DFT results

r2SCAN+U run on MnOF (R-3m) finished: energy separation to the next valence band of the same spin = 0.00 eV
r2SCAN+rVV10 run on Pu2Cl8F (No. 2) finished: energy separation to the next valence band of the same spin = 0.00 eV
DFT (r2SCAN) run on CaPd2F8 (No. 12) finished: energy separation to the next valence band of the same spin = 0.00 eV
r2SCAN+U run on LiMn3Ti2O10 (No. 1) finished: energy separation to the next valence band of the same spin = 0.21 eV
r2SCAN+U+rVV10 run on VI2 (No. 166) finished: energy separation to the next valence band of the same spin = 0.01 eV
DFT (r2SCAN) run on NaZnF4 (No. 14) finished: energy separation to the next valence band of the same spin = 0.00 eV, energy spacing ΔE between the α- and β-spin valence-band tops = 0.03 eV
r2SCAN+U run on CsMnHP3O10 (C2) finished: energy separation to the next valence band of the same spin = 0.92 eV
r2SCAN+U run on Na3Mo(PO4)2 (P-3m1) finished: energy separation to the next valence band of the same spin = 0.18 eV